First-principles data

1. Pd3Te2 [R32, no. 155], (0001) surface plane, 10.6 Å thick film: DFT (PBEsol) surface energy γ 1.14 J/m^2
2. Sr2CuSi [R3m], neutral Sr vacancy (site 2 of 2), 28-atom cell: DFT (PBEsol) D(E) averaged from about 0.4 eV below to about 0.4 eV above EF 0.694 states/eV per atom
3. ZrMn6Ge6 [P6/mmm, no. 191], (10-11) surface plane, 3.8 Å thick film: DFT (PBEsol) WF 4.61 eV
4. Co3Pt4Ni [I4/mmm, no. 139], (100) surface plane, 9.4 Å thick film: HISS D(E) averaged from about 0.2 eV below to about 0.2 eV above EF 0.244 states/eV per atom, degree of spin polarisation around EF -16.79 %, maximum spin magnetic moment on a single atom 2.754 Bohr magnetons
5. Co6Hf2ZrSi6 [C2/m, no. 12], neutral Zr-on-Hf antisite (ZrHf), pure-element reservoirs, 30-atom supercell: AM05 (remark: doubtful: it includes the strain energy of another functional's geometry) energy of formation -0.27 eV
6. Ga2S2Te [I41md, no. 109], Pd at the Ga position (PdGa), 1-in-12 replacement: DFT (PBEsol) (remark: doubtful) substitution energy 2.59 eV
7. Mn3Sn [P63/mmc], Be substituting for Sn, 1 in 6: r2SCAN meta-GGA D(E) averaged from about 0.4 eV below to about 0.4 eV above EF 0.747 states/eV per atom, degree of spin polarisation around EF -49.62 %, net spin magnetisation per cell 67.35 Bohr magnetons, maximum spin magnetic moment on a single atom 3.856 Bohr magnetons
8. Ba5Au2Ga [Fmmm, no. 69], Li at the Au position (LiAu), 1-in-8 replacement: PET-OMat-S (machine-learned potential) substitution energy 1.63 eV
9. Zn3Al2Si3N8 [Pm, no. 6], O at the N position (ON) (site 6 of 8), 1-in-16 replacement: HSE06 hybrid DFT (remark: doubtful: it includes the strain energy of another functional's geometry) substitution energy -0.60 eV
10. BaNb2O6 [Pbam, no. 55], Pb at the Nb position (PbNb), 1-in-8 replacement: r2SCAN+rVV10 substitution energy 9.30 eV
11. CdZn7S5Se3 [P3m1, no. 156], Sb at the S position (SbS) (site 2 of 5), 1-in-15 replacement: r2SCAN+D4 (remark: doubtful: the moment doesn't fit the electron count, so bands are partly filled on this k-mesh) theoretical maximum gap around the Fermi energy 1.554 eV, theoretical gap between the highest occupied and lowest unoccupied levels 0.000 eV
12. KNb3O8 [P21/m, no. 11], Zr at the Nb position (ZrNb) (4-fold site), 1-in-12 replacement: HSE06 hybrid DFT theoretical maximum gap around the Fermi energy 3.270 eV, theoretical gap between the highest occupied and lowest unoccupied levels 0.458 eV, net spin magnetisation per cell 1 Bohr magnetons, maximum spin magnetic moment on a single atom 0.361 Bohr magnetons [lab value: undoped KNb3O8 (Cmcm): optical gap 3.06 eV (solid-state synthesis, photocatalyst powder)]
13. InGa4P5 [R3m, no. 160], (11-20) surface plane, 7.8 Å thick film: r2SCAN meta-GGA ionization potential (IP) 5.58 eV
14. BaCaZnP2 [Cmc21], Sr substituting for Ca, 1 in 12: optB88-vdW theoretical maximum gap around the Fermi energy 0.677 eV, theoretical gap between the highest occupied and lowest unoccupied levels 0.677 eV
15. Mg2Ir5CoB2 [P4/mbm, no. 127], neutral H in an interstitial position (H_i), supercell of 40 atoms: optB88-vdW D(E) averaged from about 0.4 eV below to about 0.4 eV above EF 0.546 states/eV per atom, degree of spin polarisation around EF -30.31 %, net spin magnetisation per cell 9.353 Bohr magnetons, maximum spin magnetic moment on a single atom 1.752 Bohr magnetons
16. Nb5C2 [C2/c, no. 15], (110) surface plane, 10.0 Å thick film: vdW-DF-cx D(E) averaged from about 0.2 eV below to about 0.2 eV above EF 0.617 states/eV per atom